With LDA, we obtain for Cu$_{As}^{0}$ (next to 3 Ca and 6 Cu) in CaCuAs in #157 (27-atom cell) a computed HOMO-LUMO gap of 0.000 eV.
With TM, we obtain for Cu2SnS3 in Cc a computed HOMO-LUMO gap of 0.017 eV.